Simulation summary

## Nb2N [P-31m], Na in solid solution, rich limits set by the pure elements or spontaneous vacancies, ignoring other compounds
RPBE on r2SCAN geometries results
remark: the same calculation in r2SCAN missed its lab check
activation energy for Nb-vacancy-mediated diffusion at equilibrium under Nb-rich conditions, referenced to the most stable site: 5.77 eV
equilibrium activation energy for diffusion by the Nb vacancy mechanism, relative to its most stable site (N-rich limit): 4.55 eV